| Compound | Symmetry | System | Theory | Remark | Result |
|---|---|---|---|---|---|
| TaNbC | Cm, no. 8 | phosphorus at the carbon position (P_C) (site 2 of 2), P doping level: 11.1% | DFT (r2SCAN) | - | density of states within about 0.4 eV of the Fermi energy 0.377 states/eV per atom |
| TaWC | P3m1, no. 156 | - | WC | - | density of states within about 0.4 eV of the Fermi energy 0.348 states/eV per atom |
| Pt4S3Se5 | P3m1, no. 156 | - | r²SCAN+D3(BJ) | doubtful | density of states within about 0.4 eV of the Fermi energy 0.172 states/eV per atom |
| TiMo3C2Si2 | P3m1, no. 156 | iron at the molybdenum position (Fe_Mo) (site 2 of 3), Fe doping level: 8.33% | DFT (PBEsol) | - | density of states within about 0.4 eV of the Fermi energy 0.529 states/eV per atom; near-E_F spin polarization -1.87 %; total spin moment m_s of the cell 1.27 μB; largest on-site spin moment 0.973 μB |
| Ti2Ga | P63/mmc | - | DFT (PBE) | - | density of states within about 0.4 eV of the Fermi energy 1.078 states/eV per atom |
| Ti2Fe3Ga | P63/mmc | - | DFT-LDA | - | density of states within about 0.4 eV of the Fermi energy 0.848 states/eV per atom; near-E_F spin polarization 8.12 %; largest on-site spin moment 1.430 μB |
| Li8Au4Ga2AsP | Pm, no. 6 | - | DFT (r2SCAN) | - | density of states within about 0.4 eV of the Fermi energy 0.213 states/eV per atom |
| Ta4NbC5 | R-3m, no. 166 | chlorine at the carbon position (Cl_C) (site 2 of 3), sublattice concentration 1/20 | DFT (r2SCAN) | - | density of states within about 0.4 eV of the Fermi energy 0.308 states/eV per atom |